First-principles data

[r2SCAN+rVV10] SiMe2Cl2 adsorbed on bare NiSi(010), in the setting Pnma, whose b is the shortest axis, coverage 0.89 per nm², reacted: split into SiC2H6Cl (on Ni and Si) and Cl (on Si), 1 Si-Cl bond opened (remark: not checked against measurements; the thin slab distorts; the surface is metastable, as it has a lower form; other products may be lower): reactive chemisorption energy, gas-phase reference (negative = exothermic) = -1.99 eV
[RPBE-D3//r2SCAN+rVV10] GaMe3 adsorbed on Si(110), with one H on each top Si atom, non-dissociative adsorption, θ = 0.80 nm⁻² (remark: not checked against measurements): E_ads (negative for stable adsorption) = -0.38 eV
[DFT-r2SCAN] amorphous In-Ga-O with In:Ga = 1:1, Ga atom (bonded to 4 O; 3.07 Å from the defect) at interstitial H (charge +1; as a hydroxyl; nearest metals Ga at 2.4 Å, Ga at 2.5 Å, In at 2.5 Å, In at 2.6 Å and Ga at 3.1 Å) (remark: such values missed their lab check; a learned potential made the glass): ⁷¹Ga C_Q = 24.7 MHz, asymmetry parameter η of the electric field gradient tensor = 0.56
[r2SCAN on HSE06 geometries] 2H-aluminium nitride, C-on-N substitution, charge +2, spin 1/2, about Cs symmetry, nucleus: N with 4 Al at 1.84 to 1.91 Å, 3.16 Å from the atom with the most spin, mean of 2 alike (remark: this charge is never the stable one; the ground state is unsure; the sign means little, as η is near 1): CQ(¹⁴N) = -0.38 MHz
[DFT-r2SCAN] InGaZnO4 in the amorphous state, H atom (of a hydroxyl; nearest O at 0.971 and 2.39 Å; its O has Zn at 2.05 Å (which has 4 O), Zn at 2.09 Å (5 O), In at 2.28 Å (6 O)) at interstitial H (charge +1; as a hydroxyl; nearest metals Zn at 2.3 Å, Zn at 2.3 Å, Zn at 2.5 Å, In at 2.6 Å and Ga at 2.9 Å) (remark: such values missed their lab check, which had only other elements; a learned potential made the glass): ²H quadrupole coupling constant C_Q = 0.287 MHz, asymmetry parameter η of the electric field gradient tensor = 0.02
[PBE0-D3(BJ)/SMD//B3LYP-D4] breaking of the Si-O bond in a cluster model of SiO2, Si(OSiH3)2(OH)-OH, on reaction with HF in the aqueous phase, 3 additional explicit waters, etchant concentration 1 mol/L, associative mechanism, alternative to the lowest-energy path located (remark: this method missed its lab check): largest free energy barrier at 25 °C measured from the reactants or any preceding minimum = 66.4 kJ/mol
[rev-vdW-DF2] reaction [CH3][N]1[Si]2[N]([CH3])[C]12[CH3]* → cyclo[C(CH3)N(CH3)SiN(CH3)]* on Ir(111) (remark: an earlier saddle may be higher; further bonds break past the saddle): dTS(Si-C), breaking bond = 2.80 Å, magnitude of the imaginary vibrational wavenumber at the saddle point, slab kept rigid = 191 1/cm, total net Bader charge of the adsorbed species in the TS geometry = 0.38 e, ZPE correction to Ea,fwd = -0.02 eV
[DFT-r2SCAN] α-quartz SiO2 [P3221], As on Si's site next to C on O's site, charge 0, C1 symmetry, atom: the defect's C, with 1 O, 1 Si and 1 As as neighbours: highest local vibrational mode (LVM) frequency with only this atom allowed to move = 1046 1/cm, Einstein wavenumber along the intermediate principal axis (all other atoms fixed) = 866 1/cm, Einstein wavenumber along the softest principal axis (all other atoms fixed) = 404 1/cm
[r2SCAN+rVV10//rev-vdW-DF2] the reaction MoO2(NH3)Br* → MoO2Br* + NH3* on Mo/N-terminated β-Mo2N(001) (remark: this method puts whole depositions too far uphill; the program warned about an electronic state): reaction energy for separately adsorbed reactants and products = -0.05 eV
[scalar-relativistic PBE0] free pair of neutral argon and tellurium atoms, lowest potential curve found, separated-atom asymptote set to zero (remark: not checked against measurements): interatomic potential energy U(r) at r = 3.25 Å = 0.092 eV, interatomic potential energy U(r) at r = 3.5 Å = 0.032 eV
[DFT-r2SCAN] an O vacancy in amorphous In-Zn oxide (In:Zn = 5:1) (remark: a learned potential made the glass; not checked against measurements; the RPA puts such levels lower in energy; leaves out sites that trap nothing; some of its traps are shallow in r2SCAN, and may ionise in a larger cell): site-to-site standard deviation of the +2/0 thermodynamic transition level = 0.46 eV, σ of ε(+2/0) over sites, after any downhill hop at each charge = 0.36 eV, inter-site standard deviation of the ε(+2/0) transition level, same-site charge states = 0.42 eV
[RPBE] one molybdenum adatom on a 1×1 commensurate ruthenium overlayer two atomic layers thick on Rh(111) (remark: the same calculation in r2SCAN+rVV10 missed its lab check on metal adatoms; the added element's arrangement is assumed): adatom binding energy relative to the free atom (negative = bound) = -4.611 eV